Calculated properties

Formula  Space group  Case  Theory  Remark  Electron affinity χ [eV]
(010) CaYO2Cl surface  C2/m  t_film = 3.9 Å  DFT (r2SCAN)  -  1.61
(100) CdZn2S3 surface  Imm2  t_film = 9.7 Å  vdW-DF3-opt2  -  4.31
InAl4AsSb4  R3m  (11-20) surface, 6.5 Å film  DFT (r2SCAN)  -  4.75
(11-20) Cs2K2HgSb2 surface  R-3m  t_film = 6.1 Å  TM  -  1.62
(11-20) GaB3N3P surface  P3m1  t_film = 4.3 Å  HSE12s  -  4.17
(11-20) Sr2Au2PAs surface  P-6m2  t_film = 8.8 Å  DFT (r2SCAN)  -  3.08
germanium diiodide (GeI2)  P-3m1  sheet, 2-layer  HSE12s  -  3.62
(11-20) TiSi2C3 surface  P3m1  t_film = 9.4 Å  DFT (LDA)  -  4.21
(100) CdHg2SeTe2 surface  Imm2  t_film = 11.3 Å  DFT (PBEsol)  -  4.54
SrYAgSSe2  Cmcm  (110) surface, 3.9 Å film  hybrid DFT (HSE06)  -  3.17
(11-20) RaGaAs surface  P3m1  t_film = 13.1 Å  HISS  -  2.67
Rb2KAs  P63/mmc  (0001) surface, 10.7 Å film  DFT (r2SCAN)  -  1.53
Ga2AlAs3  C2  (100) surface, 18.0 Å film  rSCAN  -  4.11
(100) InAl2NP2 surface  Imm2  t_film = 3.8 Å  SG4  -  3.26
(11-20) AlBAs2 surface  R3m  t_film = 3.7 Å  hybrid DFT (HSE06)  -  4.16
(11-20) InSbO3 surface  R3m  t_film = 11.9 Å  TASK  doubtful: the cells may differ in a second way, such as a distortion that only some of them made, so their differences needn't come from the stated change  2.81